| formula | symmetry | theory | number of electrons in occupied 6d states per Pa atom | number of electrons in occupied 5f states per Pa atom | barycentre of the filled part of the Pa 5f band referenced to the Fermi energy [eV] | number of electrons in occupied 3p states per S atom | barycentre of the filled part of the S 3p band referenced to the Fermi energy [eV] |
|---|---|---|---|---|---|---|---|
| Pa1 S3 | P2<sub>1</sub>/m | r2SCAN+rVV10 | 2.6 | 1.7 | -2.29 | 4.2 | -3.66 |